We ran TASK on r2SCAN geometries on Si-substituted GaAlAs₂ (P-4m2, 3.12% of Al atoms replaced, dopant density 3.4×10²⁰ cm⁻³) (non-SOC calculation, ordered alloy host at its undoped r2SCAN lattice constants, periodic neutral impurity array) (remark: not checked against measurements) and found that its energy of the Γ valley above the CBM (undoped) is 0.161 eV, its doping shift ΔE_Γ − ΔE_c of the CB valley at Γ relative to the band edge is -0.017 eV, its undoped-host energy of the Γ–M conduction valley 0.94 of the way from Γ toward M, measured from the CBM is 0.354 eV and its doping-induced change in the energy of the electron valley at 0.94 along the Γ→M line above the conduction band edge is -0.020 eV.